Relaxed structures from a DFT study of the reaction O-Ta(NMe2)4* + H2O → O-Ta(NMe2)3(OH)* + HNMe2 (co-reactant's ligand exchange; following O-H* + Ta(NMe2)5 → O-Ta(NMe2)4* + HNMe2; the grafted Ta is bonded to one O and one OH of the surface) on hydroxylated monoclinic HfO2(-111), with 2.3 terminal OH and 2.3 bridging OH per nm²

They can include metastable forms and reference structures, such as a clean host or a free molecule. Learned potentials proposed many of the starting structures, and made any amorphous part.

A slab (C6H30Hf36N3O79Ta), relaxed in r2SCAN+rVV10 with the first 45 atoms held:
155
Lattice="11.8704 0 0 -4.9449 11.0328 0 0 0 27.5" pbc="T T F"
H 5.751 0.775 6.004
H 0.148 4.439 6
H 6.411 8.122 6.001
O 6.536 0.742 6.556
O 0.933 4.409 6.553
O 7.196 8.091 6.554
H 7.313 2.317 6.789
H 1.708 5.995 6.787
H -3.897 9.674 6.787
O 7.827 3.063 7.194
O 2.221 6.74 7.193
O -3.384 10.418 7.194
O 10.59 0.437 7.717
O 4.985 4.115 7.717
O -0.62 7.793 7.717
O 4.18 0.523 7.891
O -1.425 4.201 7.891
O 4.84 7.878 7.891
O 1.743 1.992 8.309
Hf 9.5 2.307 8.263
O 8.008 5.67 8.308
Hf 3.895 5.984 8.263
O 2.403 9.348 8.307
Hf -1.71 9.662 8.263
Hf 6.26 0.164 8.485
O 8.253 0.694 8.528
Hf 3.756 2.563 8.468
Hf 0.655 3.841 8.484
O 2.648 4.372 8.528
Hf -1.849 6.241 8.467
Hf 6.92 7.519 8.484
O -2.957 8.05 8.527
Hf 4.416 9.918 8.467
Hf 0.508 0.409 8.787
Hf 6.774 4.087 8.787
Hf 1.168 7.764 8.787
O 5.817 2.116 9.188
O 0.213 5.793 9.187
O 6.478 9.47 9.187
O -0.556 2.245 9.378
O 5.71 5.923 9.378
O 0.104 9.6 9.378
O 8.502 3.201 9.728
O 2.897 6.879 9.728
O -2.708 10.556 9.728
O 3.696 2.778 10.431
O -1.901 6.463 10.436
O 4.363 10.119 10.427
O 6.615 0.134 10.788
O 1.02 3.833 10.795
O 7.273 7.503 10.786
O 0.207 0.305 10.94
O 6.473 3.99 10.947
O 0.869 7.649 10.94
Hf 5.479 1.982 11.301
Hf -0.109 5.66 11.296
Hf 6.161 9.324 11.286
Hf -0.263 2.288 11.54
Hf 0.388 9.626 11.54
O 4.222 0.401 11.595
O -1.381 4.098 11.578
Hf 6.001 5.968 11.59
O 4.878 7.767 11.601
O 9.634 1.683 11.69
Hf 8.512 3.518 11.741
O 4.033 5.352 11.714
O -1.585 9.035 11.679
Hf 2.917 7.154 11.756
Hf -2.702 10.846 11.75
Hf 8.368 0.119 11.956
Hf 2.774 3.785 12.008
Hf -2.858 7.483 11.999
O 1.776 1.798 12.366
O 8.039 5.497 12.353
O 2.442 9.121 12.364
O 7.247 1.957 12.473
O 1.636 5.631 12.53
O -3.983 9.303 12.496
O 4.518 2.934 12.846
O 5.202 10.319 12.84
O -1.067 6.68 12.851
O -0.264 2.594 13.561
O 6.007 6.324 13.616
O 0.394 9.894 13.571
O 8.853 3.54 13.886
O -2.387 10.855 13.907
O 8.019 0.018 14.04
O 3.234 7.167 14
O 2.478 3.686 14.135
O -3.18 7.371 14.131
Hf 1.472 1.691 14.498
Hf 7.709 5.388 14.5
Hf 2.129 9.034 14.479
Hf 7.608 1.957 14.693
O 6.509 3.757 14.679
O 0.005 5.078 14.738
O 5.617 1.357 14.762
Hf 1.971 5.602 14.848
Hf -1.114 6.888 14.809
Hf 5.163 10.632 14.779
O 0.226 0.148 14.856
Hf 4.496 3.139 14.875
Hf -3.578 9.335 14.86
Hf -1.256 3.489 15.029
O 0.914 7.449 15.013
O 6.309 8.801 14.955
Hf -0.603 10.807 15.037
Hf 5.008 7.284 15.157
O 9.636 1.585 15.402
O -1.485 8.89 15.394
O 3.911 9.138 15.488
O 3.242 1.587 15.564
O 4.103 5.211 15.627
O -2.335 5.333 15.571
O 0.408 2.698 16.095
O 6.581 6.094 16.137
O 1.102 10.062 16.116
H 0.915 3.45 16.506
H 1.602 10.803 16.506
O 7.27 1.704 16.751
O 1.627 4.98 16.757
O -3.627 9.489 16.847
O 5.238 3.249 16.938
H 6.039 2.636 17.063
H 8.066 1.725 17.289
H 2.509 7.016 17.33
H -2.815 9.264 17.305
H 2.353 4.963 17.395
Ta 5.329 5.172 17.409
N 4.625 7.23 17.455
H 3.086 8.664 17.599
H 8.186 6.428 17.715
H 6.582 8.03 17.748
C 3.263 7.614 17.841
H 5.278 9.209 17.831
H 3.257 2.881 18.128
C 5.56 8.179 18.087
H 8.979 4.999 18.391
C 8.175 5.73 18.547
N 6.882 5.072 18.658
N 3.997 4.718 18.885
H 3.101 7.488 18.914
C 3.271 3.459 19.048
H 5.529 8.095 19.181
H 2.235 3.653 19.356
H 8.397 6.271 19.477
H 7.731 3.441 19.683
H 3.733 2.843 19.835
C 6.908 4.16 19.795
H 5.978 3.603 19.875
C 3.892 5.478 20.119
H 4.506 6.378 20.083
H 2.856 5.764 20.339
H 7.08 4.706 20.732
H 4.243 4.869 20.964

A slab (C6H30Hf36N3O79Ta), relaxed in r2SCAN+rVV10 with the first 45 atoms held:
155
Lattice="11.8704 0 0 -4.9449 11.0328 0 0 0 27.5" pbc="T T F"
H 5.751 0.775 6.004
H 0.148 4.439 6
H 6.411 8.122 6.001
O 6.536 0.742 6.556
O 0.933 4.409 6.553
O 7.196 8.091 6.554
H 7.313 2.317 6.789
H 1.708 5.995 6.787
H -3.897 9.674 6.787
O 7.827 3.063 7.194
O 2.221 6.74 7.193
O -3.384 10.418 7.194
O 10.59 0.437 7.717
O 4.985 4.115 7.717
O -0.62 7.793 7.717
O 4.18 0.523 7.891
O -1.425 4.201 7.891
O 4.84 7.878 7.891
O 1.743 1.992 8.309
Hf 9.5 2.307 8.263
O 8.008 5.67 8.308
Hf 3.895 5.984 8.263
O 2.403 9.348 8.307
Hf -1.71 9.662 8.263
Hf 6.26 0.164 8.485
O 8.253 0.694 8.528
Hf 3.756 2.563 8.468
Hf 0.655 3.841 8.484
O 2.648 4.372 8.528
Hf -1.849 6.241 8.467
Hf 6.92 7.519 8.484
O -2.957 8.05 8.527
Hf 4.416 9.918 8.467
Hf 0.508 0.409 8.787
Hf 6.774 4.087 8.787
Hf 1.168 7.764 8.787
O 5.817 2.116 9.188
O 0.213 5.793 9.187
O 6.478 9.47 9.187
O -0.556 2.245 9.378
O 5.71 5.923 9.378
O 0.104 9.6 9.378
O 8.502 3.201 9.728
O 2.897 6.879 9.728
O -2.708 10.556 9.728
O 3.694 2.765 10.434
O -1.9 6.441 10.433
O 4.355 10.111 10.433
O 6.608 0.143 10.784
O 1.01 3.827 10.79
O 7.271 7.511 10.793
O 0.205 0.295 10.937
O 6.466 3.979 10.943
O 0.866 7.654 10.938
Hf 5.49 1.978 11.291
Hf -0.108 5.654 11.296
Hf 6.147 9.331 11.294
Hf -0.269 2.274 11.544
Hf 0.388 9.628 11.546
O 4.223 0.41 11.618
O -1.375 4.089 11.625
Hf 5.997 5.959 11.586
O 4.885 7.769 11.624
O 9.624 1.679 11.664
Hf 8.509 3.496 11.747
O 4.022 5.359 11.693
O -1.593 9.036 11.673
Hf -2.698 10.852 11.747
Hf 2.915 7.174 11.759
Hf 8.357 0.123 11.976
Hf 2.755 3.794 11.988
Hf -2.848 7.464 11.978
O 8.051 5.473 12.333
O 1.766 1.788 12.353
O 2.422 9.147 12.36
O 7.231 1.954 12.49
O 1.64 5.637 12.511
O -3.982 9.307 12.525
O 4.54 2.994 12.84
O -1.044 6.687 12.842
O 5.212 10.367 12.842
O -0.289 2.507 13.578
O 6.009 6.218 13.611
O 0.358 9.873 13.582
O 8.801 3.504 13.911
O -2.419 10.871 13.917
O 3.213 7.225 13.969
O 8.018 0.001 14.057
O 2.401 3.639 14.079
O -3.164 7.338 14.071
Hf 1.466 1.675 14.511
Hf 7.725 5.347 14.494
Hf 2.121 9.042 14.509
O 5.589 1.371 14.743
O 0.001 5.063 14.734
Hf 7.579 1.924 14.799
Hf 4.486 3.198 14.799
Hf 1.998 5.603 14.799
Hf -1.107 6.879 14.804
O 6.244 8.755 14.783
Hf -3.64 9.27 14.756
Hf 5.142 10.59 14.801
O 0.246 0.085 15.036
Hf -1.262 3.469 15.025
O 6.502 3.743 14.987
O 0.896 7.45 15.012
Hf -0.613 10.816 15.04
Hf 4.996 7.169 15.163
O 4.052 5.196 15.345
O 9.654 1.57 15.426
O -1.587 8.931 15.445
O -2.323 5.324 15.534
O 3.253 1.649 15.58
O 3.888 9.114 15.565
O 0.413 2.716 16.105
O 6.818 6.295 16.085
O 1.06 10.067 16.113
H 0.932 3.465 16.497
H 1.577 10.819 16.503
O 7.303 1.354 16.747
O 1.711 5.048 16.741
O -3.878 8.662 16.77
H 8.126 1.287 17.239
H -3.007 8.781 17.167
H 2.509 5.022 17.276
O 5.007 7.36 17.274
H 5.042 4.85 17.372
H 4.466 8.064 17.641
H 6.221 9.928 17.773
Ta 7.051 6.98 17.918
H -1.335 5.432 17.975
H 5.849 3.444 18.111
H 8.984 4.597 18.162
C 5.437 4.446 18.302
H -1.227 7.887 18.434
C -2.251 5.38 18.578
N -2.95 6.654 18.592
C 6.098 9.749 18.842
N 6.466 5.322 18.852
H 4.608 4.338 19.015
C -2.071 7.689 19.113
H 5.027 9.814 19.097
N 6.664 8.469 19.208
H -2.622 8.618 19.27
H 6.601 10.568 19.373
H -1.95 5.088 19.594
H 7.274 3.742 19.987
C 6.94 4.781 20.11
H -1.638 7.386 20.076
H 7.771 5.366 20.499
C 6.639 8.276 20.644
H 6.136 4.777 20.858
H 7.166 7.364 20.923
H 5.613 8.205 21.032
H 7.126 9.119 21.154
